Computed values

Calculations on La₈PdTa₇O₃₁F (space group P1) with r²SCANh yield a theoretical E_g^dir of 2.20 eV, a theoretical fundamental gap including spin–orbit effects of 2.18 eV, a theoretical density of 7.62 g/cm³ and an energy above the convex hull of competing phases of 36 meV per atom. With HSE06, we obtain for MnSbS₂Br (space group C2/m) a theoretical E_g^dir of 2.42 eV. Calculations on ZnI2 (space group P1) with HSE06 yield a theoretical E_g^dir of 3.21 eV and a theoretical fundamental gap including spin–orbit effects of 2.91 eV. In experiments on ZnI2 (I41/acd), the band gap is 4.75 eV. Calculations on CuAl₂O₃(OH) (space group Pmn2₁) with HSE06 yield a theoretical E_g^dir of 4.16 eV.